AuInSe2 (I-42m) was studied in HSE06, where its calculated least direct gap equals 2.72 eV.